Crystal  Space group  Case  Theory  Remark  Result
Au1 Ba2 Sb1  P4/mmm, no. 123  -  AM05  -  D(E) averaged from about 0.4 eV below to about 0.4 eV above E<sub>F</sub> 0.348 states/eV per atom
Au3 Hf3 Ir2  P-62m, no. 189  neutral Hf-on-Ir antisite, 24-atom host supercell  HSEsol  doubtful  D(E) averaged from about 0.4 eV below to about 0.4 eV above E<sub>F</sub> 0.425 states/eV per atom
tI32-BaGe<sub>3</sub>  -  neutral C at an interstitial site, 32-atom host supercell  HSE  -  D(E) averaged from about 0.4 eV below to about 0.4 eV above E<sub>F</sub> 0.301 states/eV per atom
NbCoAl5  P4/mmm  -  r2SCAN-L  -  D(E) averaged from about 0.4 eV below to about 0.4 eV above E<sub>F</sub> 0.480 states/eV per atom
Cu1 Ge1 Mn2  P4/mmm, no. 123  neutral Mn-on-Ge antisite, 32-atom host supercell  r²SCAN  -  D(E) averaged from about 0.4 eV below to about 0.4 eV above E<sub>F</sub> 0.684 states/eV per atom; DOS spin polarization near E<sub>F</sub> -37.63 %; net magnetic moment of the simulation cell (spin only) 57.71 μB; maximum local spin moment 3.730 μB
Sn9 Sr1 Y2  P4/mmm, no. 123  Sb atom occupying a Sn lattice site (site 1 of 4), 1/18 substitution  HSEsol  -  D(E) averaged from about 0.4 eV below to about 0.4 eV above E<sub>F</sub> 0.430 states/eV per atom
TiSi2  P3212  Mg substituting for Si, 1 in 18  r²SCAN  -  D(E) averaged from about 0.4 eV below to about 0.4 eV above E<sub>F</sub> 0.458 states/eV per atom
Nb1 Se7 Te1 W3  P3m1, no. 156  neutral W vacancy defect (site 2 of 3), 48-atom host supercell  GFN1-xTB (tight binding)  -  D(E) averaged from about 0.4 eV below to about 0.4 eV above E<sub>F</sub> 0.436 states/eV per atom
Ir1 Nb3  Pm-3n, no. 223  Li atom occupying a Nb lattice site, 1/24 substitution  GGA-PBEsol  -  D(E) averaged from about 0.4 eV below to about 0.4 eV above E<sub>F</sub> 0.733 states/eV per atom
Mg4 Ni1 Rh1  I422, no. 97  -  LAK  -  D(E) averaged from about 0.4 eV below to about 0.4 eV above E<sub>F</sub> 0.442 states/eV per atom
Mo1 Ta1 W4  P2<sub>1</sub>/m, no. 11  -  r2SCAN+rVV10  -  D(E) averaged from about 0.4 eV below to about 0.4 eV above E<sub>F</sub> 0.393 states/eV per atom
Rh3 W1  P6<sub>3</sub>/mmc, no. 194  Mg atom occupying a W lattice site, 1/6 substitution  GGA-PBEsol  -  D(E) averaged from about 0.4 eV below to about 0.4 eV above E<sub>F</sub> 0.693 states/eV per atom
Ta5 Ti5 W2  C2/m, no. 12  neutral Ti-on-Ta antisite (site 1 of 3), 36-atom host supercell  r2SCAN+SOC  -  D(E) averaged from about 0.4 eV below to about 0.4 eV above E<sub>F</sub> 1.296 states/eV per atom
Ag1 Co1  P-3m1, no. 164  Cd atom occupying an Ag lattice site (site 3 of 3), 16.7% Cd doping  r²SCAN  -  D(E) averaged from about 0.4 eV below to about 0.4 eV above E<sub>F</sub> 0.686 states/eV per atom; DOS spin polarization near E<sub>F</sub> -63.32 %; net magnetic moment of the simulation cell (spin only) 11.63 μB; maximum local spin moment 2.113 μB
La2RhNiB2N2  P-4m2  neutral N vacancy, 32-atom cell  GGA-PBEsol  -  D(E) averaged from about 0.4 eV below to about 0.4 eV above E<sub>F</sub> 0.337 states/eV per atom
LaFeRuGe2  I-4m2  neutral C interstitial, 25-atom cell  SOGGA  -  D(E) averaged from about 0.4 eV below to about 0.4 eV above E<sub>F</sub> 0.666 states/eV per atom